Simulation summary

H_i point defect near the interface of a-ZrO2 on a-Al2O3, distance to interface 1 = 2.2 Å, in a-Al2O3, CN(O) = 1 at q = +1, CN(Al) = 1 at q = -1
functional: HISS
remark: one site in one model; the same calculation in HSE06 missed its lab check
(+1/-1) charge transition level above the VBM of amorphous ZrO2: 4.61 eV